First-principles data

* MoOI on Mo(321): RPBE//rev-vdW-DF2 (remark: the same calculation in rev-vdW-DF2 missed its lab check on binding energies) ΔG$_{ads}$ (harmonic approximation, 200 °C, 10 Pa) -4.48 eV, ΔG$_{ads}$ (harmonic approximation, 300 °C, 10 Pa) -4.19 eV, ΔG$_{ads}$ (harmonic approximation, 400 °C, 10 Pa) -3.90 eV
* CH$_{3}$NCH$_{2}$ on the Mo/Si-terminated (110) surface of tetragonal MoSi$_{2}$: r2SCAN+rVV10//rev-vdW-DF2 (remark: the same calculation in rev-vdW-DF2 missed its lab check on binding energies) ΔG$_{ads}$ (harmonic approximation, 200 °C, 10 Pa) -0.97 eV, ΔG$_{ads}$ (harmonic approximation, 300 °C, 10 Pa) -0.68 eV, ΔG$_{ads}$ (harmonic approximation, 400 °C, 10 Pa) -0.40 eV
* CO on Ru(10$\bar{1}$1): optB88-vdW//rev-vdW-DF2 (remark: the same calculation in rev-vdW-DF2 missed its lab check on binding energies) ΔG$_{ads}$ (harmonic approximation, 200 °C, 10 Pa) -0.91 eV, ΔG$_{ads}$ (harmonic approximation, 300 °C, 10 Pa) -0.68 eV, ΔG$_{ads}$ (harmonic approximation, 400 °C, 10 Pa) -0.45 eV
* Al(EtCp)Cl2 adsorbed on Al-terminated RuAl(100): rev-vdW-DF2 (remark: this method missed its lab check on binding energies) ΔG$_{ads}$ (harmonic approximation, 200 °C, 10 Pa) -1.07 eV, ΔG$_{ads}$ (harmonic approximation, 300 °C, 10 Pa) -0.77 eV, ΔG$_{ads}$ (harmonic approximation, 400 °C, 10 Pa) -0.47 eV
* Ti(CH3)2Cp2 adsorbed on Si-terminated C54-TiSi2(111): rev-vdW-DF2 (remark: this method missed its lab check on binding energies) ΔG$_{ads}$ (harmonic approximation, 200 °C, 10 Pa) 0.66 eV, ΔG$_{ads}$ (harmonic approximation, 300 °C, 10 Pa) 0.93 eV, ΔG$_{ads}$ (harmonic approximation, 400 °C, 10 Pa) 1.19 eV
* Rh(CH$_{2}$CHCH$_{2}$)$_{3}$ on Rh(111): rev-vdW-DF2 (remark: this method missed its lab check on binding energies) ΔG$_{ads}$ (harmonic approximation, 200 °C, 10 Pa) 0.03 eV, ΔG$_{ads}$ (harmonic approximation, 300 °C, 10 Pa) 0.30 eV, ΔG$_{ads}$ (harmonic approximation, 400 °C, 10 Pa) 0.56 eV
* NO on Ir(111): RPBE//rev-vdW-DF2 (remark: the same calculation in rev-vdW-DF2 missed its lab check on binding energies) ΔG$_{ads}$ (harmonic approximation, 200 °C, 10 Pa) -0.30 eV, ΔG$_{ads}$ (harmonic approximation, 300 °C, 10 Pa) -0.05 eV, ΔG$_{ads}$ (harmonic approximation, 400 °C, 10 Pa) 0.20 eV
* SiCl$_{3}$I* on Co/Si-terminated CoSi(100): optB88-vdW//rev-vdW-DF2 (remark: the same calculation in rev-vdW-DF2 missed its lab check on binding energies) ΔG$_{ads}$ (harmonic approximation, 200 °C, 10 Pa) 0.21 eV, ΔG$_{ads}$ (harmonic approximation, 300 °C, 10 Pa) 0.47 eV, ΔG$_{ads}$ (harmonic approximation, 400 °C, 10 Pa) 0.72 eV
* C$_{2}$H$_{4}$ on Cu(111): optB88-vdW//rev-vdW-DF2 (remark: the same calculation in rev-vdW-DF2 missed its lab check on binding energies) ΔG$_{ads}$ (harmonic approximation, 200 °C, 10 Pa) 0.70 eV, ΔG$_{ads}$ (harmonic approximation, 300 °C, 10 Pa) 0.92 eV, ΔG$_{ads}$ (harmonic approximation, 400 °C, 10 Pa) 1.14 eV
* BHCl$_{2}$ on Co(0001): r2SCAN+rVV10//rev-vdW-DF2 (remark: the same calculation in rev-vdW-DF2 missed its lab check on binding energies) ΔG$_{ads}$ (harmonic approximation, 200 °C, 10 Pa) -0.64 eV, ΔG$_{ads}$ (harmonic approximation, 300 °C, 10 Pa) -0.38 eV, ΔG$_{ads}$ (harmonic approximation, 400 °C, 10 Pa) -0.13 eV
* NiCp2 adsorbed on Ni-terminated δ-Ni2Si(100) (axes b < a < c): optB88-vdW//rev-vdW-DF2 (remark: the same calculation in rev-vdW-DF2 missed its lab check on binding energies) ΔG$_{ads}$ (harmonic approximation, 200 °C, 10 Pa) -0.29 eV, ΔG$_{ads}$ (harmonic approximation, 300 °C, 10 Pa) -0.01 eV, ΔG$_{ads}$ (harmonic approximation, 400 °C, 10 Pa) 0.27 eV